First-principles data

MoKCs2BrF5 [I4mm]
functional: M08-HX
largest on-site spin moment: 2.608 μB